rev-vdW-DF2 run on W2SSeTe2 [P3m1, No. 156], biaxially strained by +1.5% in the (0001) plane (remark: without LO-TO splitting) finished: highest Γ-point phonon frequency = 375 1/cm